{"formula": "AgBC4N4", "sg": "P-43m", "xc": "AM05", "calculated VBM–CBM gap [eV]": 4.31}